Computed values

formula & symmetry & method & surface energy γ [J m⁻²] \\
\hline
HfTaBC (010) surface & Cmcm & r2SCAN & 2.07 \\
Cs$_{2}$GeCl$_{4}$ (103) surface & Pnma & r2SCAN+rVV10 & 0.20 \\